Calculated properties

Crystal, Space group, System, Theory, Lowest zone-center optical phonon frequency (negative if imaginary) [cm⁻¹]
spinel CdIn2O4, Fd-3m, +0.5% uniaxial strain along [001], hybrid DFT (HSE06), 89.68
tetragonal Ca2Li2SeTeF2, P4mm, -, SevenNet-0 (machine-learned potential), 67.53